Computed values

tetragonal MgMoPd6 (P4/mmm)
functional: DFT (r2SCAN)
mean Bader effective charge Q_B of Mg: 1.60 e
mean Bader effective charge Q_B of Mo: 1.08 e
mean Bader effective charge Q_B of Pd: -0.45 e

hexagonal Mg3Ga3Sn (P6_3/m)
functional: DFT (r2SCAN)
mean Bader effective charge Q_B of Mg: 1.48 e
mean Bader effective charge Q_B of Ga: -0.68 e
mean Bader effective charge Q_B of Sn: -2.39 e

monoclinic K3AuS13 (P2/c)
functional: r2SCAN+rVV10
mean Bader effective charge Q_B of K: 0.83 e
mean Bader effective charge Q_B of Au: 0.36 e
mean Bader effective charge Q_B of S: -0.22 e

Sc2PdSi3 (Fmmm)
functional: DFT (r2SCAN)
mean Bader effective charge Q_B of Sc: 1.60 e
mean Bader effective charge Q_B of Pd: -1.56 e
mean Bader effective charge Q_B of Si: -0.55 e

orthorhombic KPb2LaCl8 (Pmmm)
functional: r2SCAN+rVV10
mean Bader effective charge Q_B of K: 0.86 e
mean Bader effective charge Q_B of Pb: 1.38 e
mean Bader effective charge Q_B of La: 2.15 e
mean Bader effective charge Q_B of Cl: -0.72 e

C15H13ClN2S (P-1)
functional: r2SCAN+rVV10
mean Bader effective charge Q_B of C: 0.12 e
mean Bader effective charge Q_B of H: 0.07 e
mean Bader effective charge Q_B of N: -1.30 e
mean Bader effective charge Q_B of S: 0.13 e
mean Bader effective charge Q_B of Cl: -0.27 e

triclinic Ni2CoTi3(PO4)6 (P1)
functional: r2SCAN+U
mean Bader effective charge Q_B of Ni: 1.47 e
mean Bader effective charge Q_B of Co: 1.53 e
mean Bader effective charge Q_B of Ti: 2.48 e
mean Bader effective charge Q_B of P: 3.90 e
mean Bader effective charge Q_B of O: -1.47 e

Mg8Pd2Pt (C2/m)
functional: DFT (r2SCAN)
mean Bader effective charge Q_B of Mg: 1.46 e
mean Bader effective charge Q_B of Pd: -3.70 e
mean Bader effective charge Q_B of Pt: -4.30 e

CaPdAu11 (C2/m)
functional: DFT (r2SCAN)
mean Bader effective charge Q_B of Ca: 1.55 e
mean Bader effective charge Q_B of Pd: 0.00 e
mean Bader effective charge Q_B of Au: -0.14 e

orthorhombic Sc3Fe2RhGe3 (Amm2)
functional: DFT (r2SCAN)
mean Bader effective charge Q_B of Sc: 1.56 e
mean Bader effective charge Q_B of Fe: -0.06 e
mean Bader effective charge Q_B of Rh: -1.02 e
mean Bader effective charge Q_B of Ge: -1.19 e

orthorhombic La3OsO7 (Cmcm)
functional: DFT (r2SCAN)
mean Bader effective charge Q_B of La: 2.15 e
mean Bader effective charge Q_B of Os: 2.32 e
mean Bader effective charge Q_B of O: -1.25 e

YPd2Sn (P63/mmc)
functional: DFT (r2SCAN)
mean Bader effective charge Q_B of Y: 1.79 e
mean Bader effective charge Q_B of Pd: -0.98 e
mean Bader effective charge Q_B of Sn: 0.16 e

tetragonal CrFe14Al (P4/mmm)
functional: DFT (r2SCAN)
mean Bader effective charge Q_B of Cr: 0.50 e
mean Bader effective charge Q_B of Fe: -0.13 e
mean Bader effective charge Q_B of Al: 1.33 e

tetragonal Sr2Pd3InSn4 (P-4m2)
functional: DFT (r2SCAN)
mean Bader effective charge Q_B of Sr: 1.41 e
mean Bader effective charge Q_B of Pd: -0.91 e
mean Bader effective charge Q_B of In: 0.08 e
mean Bader effective charge Q_B of Sn: -0.04 e

FeCo3Ga2 (P4/mmm)
functional: DFT (r2SCAN)
mean Bader effective charge Q_B of Fe: 0.34 e
mean Bader effective charge Q_B of Co: -0.29 e
mean Bader effective charge Q_B of Ga: 0.26 e

hexagonal Fe6GaGe (P-6m2)
functional: DFT (r2SCAN)
mean Bader effective charge Q_B of Fe: 0.10 e
mean Bader effective charge Q_B of Ga: -0.12 e
mean Bader effective charge Q_B of Ge: -0.47 e

orthorhombic SrIrPtAl5 (Imm2)
functional: DFT (r2SCAN)
mean Bader effective charge Q_B of Sr: 1.38 e
mean Bader effective charge Q_B of Ir: -4.62 e
mean Bader effective charge Q_B of Pt: -4.18 e
mean Bader effective charge Q_B of Al: 1.48 e

monoclinic Rb2LaUSe4 (P2/m)
functional: r2SCAN+rVV10
mean Bader effective charge Q_B of Rb: 0.79 e
mean Bader effective charge Q_B of La: 1.84 e
mean Bader effective charge Q_B of U: 1.86 e
mean Bader effective charge Q_B of Se: -1.32 e

Sr4Pd3Ge (Pmm2)
functional: DFT (r2SCAN)
mean Bader effective charge Q_B of Sr: 1.31 e
mean Bader effective charge Q_B of Pd: -1.36 e
mean Bader effective charge Q_B of Ge: -1.16 e

monoclinic Ca3Pd2As4 (C2/m)
functional: DFT (r2SCAN)
mean Bader effective charge Q_B of Ca: 1.40 e
mean Bader effective charge Q_B of Pd: -0.46 e
mean Bader effective charge Q_B of As: -0.82 e

Cs3LaY2Se6 (C2/m)
functional: r2SCAN+rVV10
mean Bader effective charge Q_B of Cs: 0.77 e
mean Bader effective charge Q_B of La: 1.86 e
mean Bader effective charge Q_B of Y: 1.98 e
mean Bader effective charge Q_B of Se: -1.36 e

monoclinic C5H5Ag2Cl2NS (P2_1/c)
functional: r2SCAN+rVV10
mean Bader effective charge Q_B of Ag: 0.52 e
mean Bader effective charge Q_B of C: 0.17 e
mean Bader effective charge Q_B of N: -1.36 e
mean Bader effective charge Q_B of H: 0.20 e
mean Bader effective charge Q_B of S: -0.19 e
mean Bader effective charge Q_B of Cl: -0.66 e

Zn2GeSiAs4 (I-42m)
functional: DFT (r2SCAN)
mean Bader effective charge Q_B of Zn: 0.56 e
mean Bader effective charge Q_B of Ge: 0.54 e
mean Bader effective charge Q_B of Si: 1.18 e
mean Bader effective charge Q_B of As: -0.71 e

monoclinic Y3Zr2TaN6 (C2/m)
functional: DFT (r2SCAN)
mean Bader effective charge Q_B of Y: 1.79 e
mean Bader effective charge Q_B of Zr: 2.08 e
mean Bader effective charge Q_B of Ta: 2.17 e
mean Bader effective charge Q_B of N: -1.95 e

FeNi6As (P4/mmm)
functional: DFT (r2SCAN)
mean Bader effective charge Q_B of Fe: 0.55 e
mean Bader effective charge Q_B of Ni: -0.05 e
mean Bader effective charge Q_B of As: -0.24 e

rhombohedral Rb3K3NiBr8 (R-3m)
functional: r2SCAN+U+rVV10
mean Bader effective charge Q_B of Rb: 0.84 e
mean Bader effective charge Q_B of K: 0.84 e
mean Bader effective charge Q_B of Ni: 1.07 e
mean Bader effective charge Q_B of Br: -0.76 e

NaRu(PO4)2 (R-3)
functional: DFT (r2SCAN)
mean Bader effective charge Q_B of Na: 0.94 e
mean Bader effective charge Q_B of Ru: 2.28 e
mean Bader effective charge Q_B of P: 3.86 e
mean Bader effective charge Q_B of O: -1.37 e

cubic Nb2Mn21B6 (Fm-3m)
functional: DFT (r2SCAN)
mean Bader effective charge Q_B of Nb: 0.81 e
mean Bader effective charge Q_B of Mn: 0.25 e
mean Bader effective charge Q_B of B: -1.14 e

ThHg3 (P63/mmc)
functional: DFT (r2SCAN)
mean Bader effective charge Q_B of Th: 1.82 e
mean Bader effective charge Q_B of Hg: -0.61 e

tetragonal Sc5As4P (I4/m)
functional: DFT (r2SCAN)
mean Bader effective charge Q_B of Sc: 1.68 e
mean Bader effective charge Q_B of As: -1.67 e
mean Bader effective charge Q_B of P: -1.76 e

monoclinic Ge2VO6 (P2_1/c)
functional: r2SCAN+U
mean Bader effective charge Q_B of Ge: 2.54 e
mean Bader effective charge Q_B of V: 2.26 e
mean Bader effective charge Q_B of O: -1.22 e

orthorhombic La3ZrAs4 (Cmmm)
functional: r2SCAN+rVV10
mean Bader effective charge Q_B of La: 1.60 e
mean Bader effective charge Q_B of Zr: 1.78 e
mean Bader effective charge Q_B of As: -1.65 e